## slab model of the orthorhombic Pca21 ZrO₂ (110) surface (free-standing, 8 cation layers), polar axis ∥ c, 3 O removed and 3 NH put in instead at each surface of a 37 Å² cell
r2SCAN+rVV10 results
remark: the same calculation in HSE06 missed its lab check; sensitive to the arrangement of H; the k-mesh can miss a band edge
ionisation energy (from the bulk band edge, face with the higher vacuum level): 6.05 eV
ionisation energy (from the bulk band edge, face with the lower vacuum level): 5.60 eV

## free-standing (100) slab of monoclinic (P21/c) HfO₂ with 6 cation layers, under -3% biaxial strain, clean surfaces
r2SCAN+rVV10 results
remark: not checked against measurements; the k-mesh can miss a band edge
ionisation energy (mean of both faces): 7.61 eV
electron affinity (mean of both faces): 3.15 eV
calculated band gap (counting any surface states): 4.47 eV

## slab model of the orthorhombic Pca21 Hf₀.₅Zr₀.₅O₂ (111) surface (free-standing, 5 cation layers), polar c axis, layer-by-layer Hf/Zr ordering, 4 adsorbed H₂O per face per 45 Å² surface unit cell
r2SCAN+rVV10 results
remark: not checked against measurements; some molecules are loosely bound and turn easily; sensitive to the arrangement of H; the k-mesh can miss a band edge
ionisation energy (polarization's positive face): 4.59 eV
ionisation energy (polarization's negative face): 6.04 eV
electron affinity (polarization's positive face): 1.09 eV
electron affinity (polarization's negative face): 2.54 eV
calculated band gap (counting any surface states): 3.50 eV

## free-standing rock-salt (Fm-3m) GaN(100) slab with 8 cation layers, bare surfaces
r2SCAN+rVV10 results
remark: not checked against measurements; the k-mesh can miss a band edge
ionisation energy (mean of both faces): 4.82 eV
electron affinity (mean of both faces): 4.23 eV
calculated band gap (counting any surface states): 0.59 eV

## unsupported (001) thin film of brookite-phase TiO₂ with 2 cation layers, clean slab, indexed to a 9.2 × 5.4 × 5.1 Å bulk cell
one-shot HSE06 on r2SCAN+rVV10 orbitals and geometries results
remark: not checked against measurements; the film left that phase as it relaxed, and what it became depends on the search; the k-mesh can miss a band edge
ionisation energy (mean of both faces): 9.42 eV

## a free-standing (001) film of 6 cation layers cut from polar orthorhombic (Pca21) Hf0.5Zr0.5O2, polar axis c, Hf and Zr in alternate planes, 1×2 cell, with 2 × (OH⁻ added on the positive face and H⁺ added on the negative face), doped with 1 Ti for Hf per 53 Å² cell, dopants in the middle layers
r2SCAN+rVV10 results
remark: not checked against measurements; sensitive to the arrangement of H; the k-mesh can miss a band edge
ionisation energy (polarization's positive face): 6.89 eV
ionisation energy (polarization's negative face): 5.80 eV
electron affinity (polarization's positive face): 3.34 eV
electron affinity (polarization's negative face): 2.25 eV
calculated band gap (counting any surface states): 3.56 eV

## a free-standing (001) film of 6 cation layers cut from polar orthorhombic (Pca21) HfO2, polar axis c, 1×2 cell, with 2 × (OH⁻ added on the positive face and H⁺ added on the negative face), doped with 1 Ba for Hf and 1 O vacancy per 52 Å² cell, dopants in the outermost cation layer at the polarization's positive face
r2SCAN+rVV10 results
remark: not checked against measurements; sensitive to the arrangement of H; the k-mesh can miss a band edge
ionisation energy (polarization's positive face): 6.71 eV
ionisation energy (polarization's negative face): 5.40 eV
electron affinity (polarization's positive face): 2.95 eV
electron affinity (polarization's negative face): 1.65 eV
calculated band gap (counting any surface states): 3.76 eV

## isolated slab of 4 cation layers cleaved from bulk rutile SnO₂ (P42/mnm) along the (110) plane, 2×1 slab model with a 43 Å² cross section, 1 NH₃ added to each of its two faces
one-shot HSE06 on r2SCAN+rVV10 orbitals and geometries results
remark: this method missed its lab check; sensitive to the arrangement of H; the k-mesh can miss a band edge
ionisation energy (from the bulk band edge, mean of both faces): 7.21 eV